Crystal; System; Functional; Remark; Result
C-substituted Pca2₁ HfO2, 6.25% of cation sites; zero pressure, one Hf30C2O64 SQS; r²SCAN; not checked against measurements; average ion-clamped dielectric constant ε_∞ 4.56
Si(110) slab with H atoms on the remaining surface sites; band of the Si-H stretch of SiH3 bonded to Ge (one mode per cell) at the reacting site before the step SiH3* → SiH* + H2(g) (at two bonded surface atoms (Ge-SiH3 and Ge-H)), cell area 1.3 nm²; r2SCAN+rVV10; -; "average interatomic distance in the bonds that stretch 1.479 angstrom; longitudinal Cartesian force constant between the bonded atoms 17.1 eV/Å²"